compound  system  method  remark  shortest bond from adsorbate Zr to surface Ta [Å]
CpZr(NMe2)3 adsorbate on the otherwise clean Ta(110) surface  non-dissociative adsorption, θ = 0.81 nm⁻²  vdW-DF2  partly dissociated, with a bond stretched by over 18%; at best metastable, as a reacted form is lower in r2SCAN+rVV10  3.07